DFT results

Hole transport in Ir4LaB4 [No. 86] was studied in HSE06 with spin–orbit coupling, where its Seebeck coefficient at 600 K and a carrier concentration of 1e+18 cm⁻³ equals 8 μV K⁻¹, its Seebeck coefficient at 600 K and a carrier concentration of 1e+19 cm⁻³ equals 8 μV K⁻¹, its Seebeck coefficient at 600 K and a carrier concentration of 1e+20 cm⁻³ equals 7 μV K⁻¹ and its Seebeck coefficient at 600 K and a carrier concentration of 1e+21 cm⁻³ equals 5 μV K⁻¹. Within r2SCAN+rVV10, Sr5As4 [Cmce] (at 300 K) is found to have a cubic force at classical thermal amplitudes (% of harmonic) of 20, a percentage contribution of four-phonon processes to the scattering of heat-carrying phonons of 6 and a wave-like tunneling share of κL in percent of 14. Zr5Sb3S [No. 193] was studied in DFT-r2SCAN, where its Zr root mean square displacement (1D RMSD) at 298 K equals 0.078 Å, its Sb root mean square displacement (1D RMSD) at 298 K equals 0.075 Å and its S root mean square displacement (1D RMSD) at 298 K equals 0.080 Å. BaPd(IO3)4 [P1] was studied in DFT-r2SCAN (remark: signs depend on the cell's orientation), where its ionic Pockels tensor component r33^ion equals 6.24 pm/V, its ionic Pockels tensor component r32^ion equals -2.84 pm/V, its ionic Pockels tensor component r11^ion equals -2.11 pm/V, its ionic Pockels tensor component r43^ion equals -2.03 pm/V, its ionic Pockels tensor component r21^ion equals -2.28 pm/V and its ionic Pockels tensor component r53^ion equals -1.73 pm/V. Within DFT-r2SCAN, Nb2Hg2O7 pyrochlore (remark: has imaginary modes) is found to have a maximum imaginary frequency in the phonon spectrum (given as negative) of -108 cm^-1 and a phonon cutoff frequency of 884 cm^-1. Within HSE06 with spin–orbit coupling, hole transport in InBiO3 [No. 161] is found to have a (S²σ/τ)_max at T = 300 K of 30 ×10¹⁰ W/(m K² s), a (S²σ/τ)_max at T = 600 K of 40 ×10¹⁰ W/(m K² s) and a (S²σ/τ)_max at T = 900 K of 39 ×10¹⁰ W/(m K² s). Within DFT-r2SCAN, τ-ZrH2P2O8 is found to have a vibrational free energy at 50 K of 125 meV/atom, a vibrational free energy at 100 K of 124 meV/atom, a vibrational free energy at 200 K of 115 meV/atom, a vibrational free energy at 298 K of 101 meV/atom, a vibrational free energy at 600 K of 30 meV/atom and a vibrational free energy at 1000 K of -114 meV/atom. Within DFT-r2SCAN, Sr3Ge2O7 [No. 139] (calculated at 600 K) is found to have a κ_lat of 4.0 W/m-K, an isotopically pure κph of 4.0 W/m-K, a lattice thermal conductivity at a grain size of 100 nm of 3.3 W/m-K, a lattice thermal diffusivity αL of 1.2 mm²/s, an isochoric heat capacity per unit volume of 3.21 MJ/(m³ K) and an anharmonic phonon linewidth as a percentage of phonon frequency (weighted by heat capacity) of 5.9.